Computed values

DFT (r2SCAN) gives Sr6Ta5O18 [R-3] a ρ_calc of 7.40 g/cc, an energy relative to competing phases of 11 meV atom⁻¹, an atomisation energy per atom of 6.80 eV/atom and a DOS at EF of 0.11 per eV per atom.

r2SCAN+rVV10 gives Ba3CuAg [C2/m] a ρ_calc of 4.73 g/cc and an atomisation energy per atom of 2.86 eV/atom.

DFT (r2SCAN) gives ZrCo2Ge2 [I4/mmm] a ρ_calc of 8.13 g/cc, an energy relative to competing phases of 48 meV atom⁻¹, an atomisation energy per atom of 5.00 eV/atom and a DOS at EF of 0.45 per eV per atom.

DFT (r2SCAN) gives NiTi2Mo7S18 [Cm] a ρ_calc of 4.50 g/cc, an energy relative to competing phases of 73 meV atom⁻¹, an atomisation energy per atom of 4.80 eV/atom and a DOS at EF of 0.25 per eV per atom.

r2SCAN+rVV10 gives Ba2SrTi2O7 [I4/mmm] a ρ_calc of 5.75 g/cc, an energy relative to competing phases of 7 meV atom⁻¹ and an atomisation energy per atom of 6.44 eV/atom.

r2SCAN+U gives Sr2La6Mg4Ge4O23 [P1] a ρ_calc of 6.23 g/cc and an energy relative to competing phases of 42 meV atom⁻¹.

r2SCAN+rVV10 predicts that MnIn17Ga18As35S [Pm] has a ρ_calc of 5.45 g/cc, an energy relative to competing phases of 37 meV atom⁻¹, an atomisation energy per atom of 3.35 eV/atom and a DOS at EF of 0.00 per eV per atom.

DFT (r2SCAN) gives CaAu3Ta6Nb5O30 [R3] a ρ_calc of 7.92 g/cc, an energy relative to competing phases of 50 meV atom⁻¹ and an atomisation energy per atom of 6.65 eV/atom.

r2SCAN+U predicts that La2ZnO4 [P4_2/ncm] has a ρ_calc of 6.87 g/cc and an energy relative to competing phases of 55 meV atom⁻¹.

r2SCAN+rVV10 predicts that AgCuMgSiTe4 [I-4] has a ρ_calc of 5.25 g/cc, an energy relative to competing phases of 28 meV atom⁻¹ and an atomisation energy per atom of 3.30 eV/atom.

DFT (r2SCAN) gives Ti2Nb3O7(PO4)3 [P2/c] a ρ_calc of 4.12 g/cc, an energy relative to competing phases of 36 meV atom⁻¹ and an atomisation energy per atom of 6.24 eV/atom.

r2SCAN+rVV10 predicts that Hf4In2C3Sb2 [P-3m1] has a ρ_calc of 9.94 g/cc, an energy relative to competing phases of 50 meV atom⁻¹, an atomisation energy per atom of 6.26 eV/atom and a DOS at EF of 0.31 per eV per atom.